DFT results

Calculations on O2Po (Fm-3m) with DFT (r2SCAN) yield a rutile-phase energy relative to the reference structure of 26 meV per atom.
With DFT (r2SCAN), we obtain for fluorite-type H2Sc a rutile-phase energy relative to the reference structure of 264 meV per atom.